Computed values

| formula | symmetry | theory | result |
|---|---|---|---|
| trigonal BaK2Te2 | P-3m1, #164 | r2SCAN meta-GGA | net moment 0.0 μB/atom |
| monoclinic RuGd2Ge2 | C2/m, #12 | r2SCAN meta-GGA | bulk modulus 96 GPa |
| ThCr2Si2-type Co2TlSe2 | I4/mmm, #139 | r2SCAN meta-GGA | net moment 0.0 μB/atom |
| cubic Ni4N | - | r2SCAN meta-GGA | density 8.16 g/cm³; energy above competing phases 94 meV/atom |